When C5 Si4 Sn1 in P3m1 ([1-100], [11-20] shear strain component = +3.38%) is calculated with GFN1-xTB (tight binding), the directionally averaged hole effective mass (harmonic mean) is 1.139 m₀, the strain energy per atom is 5.713 meV atom⁻¹ and the shear stress σs is 4.647 GPa.

When ScAlN2 in P3m1 is calculated with DFT-PBE, the directionally averaged hole effective mass (harmonic mean) is 4.956 m₀.

We ran DFT-r2SCAN on Al4 Cd1 Mg1 O8 in F-43m and found that its directionally averaged hole effective mass (harmonic mean) is 1.116 m₀.

Measurements on unstrained C (diamond, Fd-3m) find a hole mass of 0.75 m_e (298 K). When C (carbon) in Ia-3 ((110) biaxial strain, ε = -2.4%) is calculated with DFT-r2SCAN, the directionally averaged hole effective mass (harmonic mean) is 0.457 m₀ and the mean in-plane stress (negative in compression) is -30.90 GPa.

When Bi1 Li1 O2 in P4mm is calculated with PBE+D3(BJ), the directionally averaged hole effective mass (harmonic mean) is 0.732 m₀.

We ran RPBE on LaYAl2O6 in I-42m and found that its directionally averaged hole effective mass (harmonic mean) is 1.121 m₀.

We ran DFT-r2SCAN on K2 O7 Zn6 in P42/mnm ((100) biaxial strain, ε = -0.75%) (remark: doubtful) and found that its directionally averaged hole effective mass (harmonic mean) is 1.413 m₀.

When Ag3 P1 S3 in R3c (keeping the Ag3AsS3 lattice) is calculated with DFT-PBE, the directionally averaged hole effective mass (harmonic mean) is 0.712 m₀.

When thortveitite-type indium germanate (+3.6% biaxial strain parallel to (010), zero out-of-plane strain) is calculated with DFT-PBE (remark: doubtful), the directionally averaged hole effective mass (harmonic mean) is 0.944 m₀.

We ran DFT-PBE on Y2ScInN4 in Cm and found that its directionally averaged hole effective mass (harmonic mean) is 0.583 m₀.

When Ga1 N2 Y1 in P3m1 is calculated with PBEsol+SOC (remark: doubtful), the directionally averaged hole effective mass (harmonic mean) is 4.239 m₀.

We ran PBE+D3(BJ) on Ga3 In1 S2 Se2 in P3m1 and found that its directionally averaged hole effective mass (harmonic mean) is 0.277 m₀.

We ran DFT-PBE on Al1 Cd1 In1 O4 in Imma ((001) biaxial strain, ε = +2.4%) and found that its directionally averaged hole effective mass (harmonic mean) is 1.356 m₀, its strain energy per atom is 6.407 meV atom⁻¹ and its mean in-plane stress (negative in compression) is 3.484 GPa.

We ran DFT (LDA) on Ge1 O4 Si1 in Cc ((001) biaxial strain, ε = -2.4%) (remark: doubtful) and found that its directionally averaged hole effective mass (harmonic mean) is 3.838 m₀.

We ran DFT-PBE on Hf1 O7 Ti1 Y2 in Cm and found that its directionally averaged hole effective mass (harmonic mean) is 4.099 m₀.

As measured, ZnTe (F-43m) has a hole mass of 0.65 m_e (zincblende). We ran GLLB-SC on ZnTe (zinc telluride) and found that its directionally averaged hole effective mass (harmonic mean) is 0.210 m₀.